[rev-vdW-DF2//r2SCAN+rVV10] F2 adsorbed on Si0.5Ge0.5(100), with OH on each dimer's Si and H on its Ge, on alternate sides of the row, coverage 0.82 per nm², reacted: split into 2 × F (on Si), 1 F-F bond opened (remark: not checked against measurements; one random arrangement of the alloy): reactive adsorption energy relative to the gas-phase molecule (negative = exothermic) = -7.65 eV
[HSE06-D3//r2SCAN+rVV10] SiMe3Cl adsorbed on bare α-Al2O3(1-102), coverage 0.82 per nm², reacted: split into SiC3H9 (on O) and Cl (on Al), 1 Si-Cl bond opened (remark: not checked against measurements; other products may be lower): reactive adsorption energy relative to the gas-phase molecule (negative = exothermic) = -1.80 eV
[rev-vdW-DF2] Hf(NMe2)4/IrO2(110), bare surface, coverage 0.83 per nm², reacted: split into HfC8H23N4 (on Ir and O) and H (on Ir), 1 C-H bond opened (remark: the same calculation in r2SCAN+rVV10 missed its lab check; the thin slab distorts): reactive adsorption energy relative to the gas-phase molecule (negative = exothermic) = -6.67 eV
[r2SCAN+rVV10] ClF3 adsorbed on hydroxylated wurtzite ZnO(0001) with 5.6 bridging OH per nm², coverage 0.92 per nm², reacted: split into F2Cl (on O and Zn) and F (on Zn), 1 Cl-F bond opened (remark: not checked against measurements; the slab has an unscreened polarization field; other products may be lower): reactive adsorption energy relative to the gas-phase molecule (negative = exothermic) = -3.99 eV